First-principles data

| formula | system | functional | remark | result |
|---|---|---|---|---|
| amorphous In-Ga-Zn oxide (In:Ga:Zn = 2:1:2) | In atom (neighbours O at 2.06, 2.17, 2.22 and 2.34 Å; H at 1.93 and 1.94 Å; nearest metal In at 2.88 Å; 1.93 Å from the defect) at an O vacancy holding two H (charge 0; as two H on metals; the missing O was bonded to 2 In and 2 Zn; nearest metals In at 2.2 Å, In at 2.2 Å, Zn at 2.6 Å, Zn at 3.1 Å and In at 3.7 Å) | HSE06 ΔSCF on r2SCAN geometries | not checked against measurements; a learned potential made the glass | In 3d core-level binding energy shift relative to the In average in the defect-free film -0.41 eV |
| reduced-density amorphous InGaZnO4 (ρ = 4.75 g cm⁻³) | random atom, non-defective | r2SCAN ΔSCF | not checked against measurements; a learned potential made the glass | In 3d core-level binding energy shift relative to the In average in the defect-free film (maximum over 16 sites) 0.40 eV; 1σ spread of the In 3d core-level binding-energy shift over 16 sites 0.26 eV; mean O 1s binding energy of 64 sites minus that of all O atoms in the defect-free film -0.04 eV; lowest O 1s core-level shift among 64 sites, relative to the mean O 1s binding energy of the defect-free film -0.90 eV; O 1s core-level binding energy shift relative to the O average in the defect-free film (maximum over 64 sites) 0.83 eV; 1σ spread of the O 1s core-level binding-energy shift over 64 sites 0.37 eV |
| amorphous In-Ga-Zn-O (In:Ga:Zn = 2:1:1) | In atom (with a share of the trapped electrons; neighbours O at 2.16, 2.16, 2.24 and 2.48 Å; nearest metal In at 2.73 Å; 2.77 Å from the defect) at interstitial H (charge -1; as a hydroxyl; nearest metals In at 2.7 Å, In at 2.8 Å, In at 2.9 Å, Ga at 2.9 Å and Ga at 2.9 Å) | HSE06 ΔSCF on r2SCAN geometries | not checked against measurements; a learned potential made the glass; metals trap two of the electrons, and in HSE06 such forms are almost never as stable as charge +1; includes a lasting rearrangement of the glass; without the cell's charged background, about 0.2 eV higher per unit of positive charge | In 3d core-level binding energy shift relative to the In average in the defect-free film -0.04 eV |
| amorphous In-Zn oxide (In:Zn = 5:1) | In atom (with a share of the trapped electrons; neighbours O at 2.13, 2.23 and 2.39 Å; nearest metal In at 2.99 Å; 3.69 Å from the defect) at interstitial H (charge -1; as a hydroxyl; nearest metals Zn at 2.1 Å, In at 2.5 Å, In at 2.5 Å, In at 2.6 Å and In at 3.2 Å) | LAK ΔSCF on r2SCAN geometries | not checked against measurements; a learned potential made the glass; it may ionize in a larger cell; metals trap two of the electrons, and in HSE06 such forms are almost never as stable as charge +1; without the cell's charged background, about 0.2 eV higher per unit of positive charge | In 3d core-level binding energy shift relative to the In average in the defect-free film -0.12 eV |
| amorphous In-Ga-Zn oxide (In:Ga:Zn = 4:1:1) | In atom (with a share of the trapped electrons; neighbours O at 2.12, 2.16, 2.24, 2.46 and 2.51 Å; nearest metal In at 2.81 Å; 3.75 Å from the defect) at interstitial H (charge -1; as a hydroxyl; nearest metals Ga at 2.3 Å, In at 2.4 Å, In at 2.6 Å, Zn at 2.7 Å and In at 2.7 Å) | HSE06 ΔSCF on r2SCAN geometries | not checked against measurements; a learned potential made the glass; metals trap two of the electrons, and in HSE06 such forms are almost never as stable as charge +1; without the cell's charged background, about 0.2 eV higher per unit of positive charge | In 3d core-level binding energy shift relative to the In average in the defect-free film -0.48 eV |
| amorphous In2O3 | In atom (neighbours O at 2.10, 2.25, 2.25, 2.26, 2.27 and 2.28 Å; nearest metal In at 3.19 Å), defect-free, quenched sample 3 | HSE06 ΔSCF on r2SCAN geometries | not checked against measurements; a learned potential made the glass | In 3d core-level binding energy shift relative to the In average in the defect-free film 0.16 eV |
| amorphous In-Zn oxide (In:Zn = 2:1) | metal atom (of those within 4 Å) whose 1s level changes most at interstitial H (charge +1) | r2SCAN ΔSCF | not checked against measurements; a learned potential made the glass; without the cell's charged background, about 0.2 eV higher per unit of positive charge; some sites include a lasting rearrangement of the glass | mean In 3d core-level binding-energy shift over 4 In sites (relative to the In mean in the defect-free film) -0.02 eV; In 3d binding energy minus its mean value in the defect-free film (minimum over 4 In sites) -0.22 eV; In 3d core-level binding energy shift relative to the In average in the defect-free film (maximum over 4 sites where the atom is In) 0.18 eV; mean Zn 2p core-level binding-energy shift over 4 Zn sites (relative to the Zn mean in the defect-free film) 0.21 eV; Zn 2p binding energy minus its mean value in the defect-free film (minimum over 4 Zn sites) -0.06 eV; Zn 2p core-level binding energy shift relative to the Zn average in the defect-free film (maximum over 4 sites where the atom is Zn) 0.44 eV |
| amorphous In-Ga-Zn-O (In:Ga:Zn = 1:1:2) | In atom (with a share of the trapped electrons; neighbours O at 2.20, 2.21, 2.31, 2.34 and 2.39 Å; nearest metal Zn at 2.95 Å; 2.98 Å from the defect) at interstitial H (charge -1; as a hydroxyl; nearest metals Zn at 2.4 Å, Zn at 2.4 Å, Zn at 2.5 Å, Ga at 2.8 Å and In at 3.0 Å) | LAK ΔSCF on r2SCAN geometries | not checked against measurements; a learned potential made the glass; it may ionize in a larger cell; metals trap two of the electrons, and in HSE06 such forms are almost never as stable as charge +1; without the cell's charged background, about 0.2 eV higher per unit of positive charge | In 3d core-level binding energy shift relative to the In average in the defect-free film -0.25 eV |
| non-crystalline In-Zn oxide of metal composition In:Zn = 1:2 | In atom (with a share of the trapped electrons; neighbours O at 2.07, 2.11, 2.26 and 2.33 Å; nearest metal In at 3.05 Å; 2.78 Å from the defect) at interstitial H (charge -1; as a hydroxyl; nearest metals Zn at 2.4 Å, Zn at 2.5 Å, In at 2.6 Å, In at 2.6 Å and In at 2.8 Å) | r2SCAN ΔSCF | not checked against measurements; a learned potential made the glass; it may ionize in a larger cell; metals trap two of the electrons, and in HSE06 such forms are almost never as stable as charge +1; includes a lasting rearrangement of the glass; without the cell's charged background, about 0.2 eV higher per unit of positive charge | In 3d core-level binding energy shift relative to the In average in the defect-free film -0.53 eV |
| amorphous In3GaZn2O8 with an amorphous HfO2 overlayer | In atom (bonded to 6 O at 2.12 to 2.27 Å; 6.6 Å into the amorphous In3GaZn2O8 from the interface) in a stack | r2SCAN ΔSCF on HSE06 geometries | atoms' shifts narrowly missed their lab check; one small model of the interface | In 3d binding energy shift relative to the average inside the amorphous In3GaZn2O8 -0.40 eV |
| non-crystalline In-Ga oxide of metal composition In:Ga = 1:1 | In atom (with a share of the trapped electrons; neighbours O at 2.10, 2.17, 2.31 and 2.37 Å; nearest metal In at 2.78 Å; 2.68 Å from the defect) at interstitial H (charge -1; as a hydroxyl; nearest metals Ga at 2.5 Å, In at 2.7 Å, Ga at 2.8 Å, In at 3.1 Å and Ga at 3.3 Å) | r2SCAN ΔSCF | not checked against measurements; a learned potential made the glass; it may ionize in a larger cell; metals trap two of the electrons, and in HSE06 such forms are almost never as stable as charge +1; includes a lasting rearrangement of the glass; without the cell's charged background, about 0.2 eV higher per unit of positive charge | In 3d core-level binding energy shift relative to the In average in the defect-free film -0.76 eV |
| amorphous In-Ga-Zn oxide (In:Ga:Zn = 1:4:1) | In atom (neighbours O at 2.01, 2.03, 2.12, 2.17 and 2.57 Å; nearest metal Ga at 3.05 Å; 2.51 Å from the defect) at an O vacancy (charge +2; the missing O was bonded to 2 In and 1 Ga; nearest metals Ga at 2.2 Å, In at 2.5 Å, In at 2.6 Å, Ga at 3.1 Å and In at 3.4 Å) | HSE06 ΔSCF on r2SCAN geometries | not checked against measurements; a learned potential made the glass; without the cell's charged background, about 0.2 eV higher per unit of positive charge | In 3d core-level binding energy shift relative to the In average in the defect-free film 0.33 eV |